Calculated properties

Q: What does r²SCAN give for marcasite-type OsAs₂ (600 K)?
A: The a-axis lattice thermal conductivity is 13 W m⁻¹ K⁻¹, the phonon thermal conductivity along b is 14 W m⁻¹ K⁻¹ and the κ_L along c is 14 W m⁻¹ K⁻¹.